{"formula": "Zr2Nb3Si4", "sg": "P41212", "xc": "r²SCAN", "formation energy from the elements [eV atom⁻¹]": -0.9}
{"formula": "Rb3Sn2I9", "sg": "P3m1", "xc": "r2SCAN+rVV10", "formation energy from the elements [eV atom⁻¹]": -1.0}
{"formula": "BaNi2F6", "sg": "P4/mmm", "xc": "r2SCAN+U", "formation energy from the elements [eV atom⁻¹]": -2.9}
{"formula": "Li7TlSn", "sg": "Imma", "xc": "r²SCAN", "formation energy from the elements [eV atom⁻¹]": -0.3}